Within PBE0, a neutral In antisite on the P site (next to 1 Al and 3 In) in indium aluminum gallium phosphide (In3AlGa2P6) (P31m, #157) (periodic cell with 36 atoms) is found to have a computed electronic gap between occupied and empty levels of 1.192 eV and a max. atomic spin moment ms of 0.334 Bohr magnetons. Within PBE, a neutral Cu vacancy in SrCuP (P63/mmc) (24-atom cell, from the pure elements) (remark: doubtful: it includes the strain energy of another functional's geometry) is found to have an energy of formation of 0.59 eV. Within SevenNet-l3i5 (machine-learned potential), monoclinic CoGe is found to have a heat of formation of -0.25 eV/atom. Within HSE06, the (11-20) surface of Mg2AsI (R3m) (4.4 Å film) is found to have a computed band gap of 2.57 eV.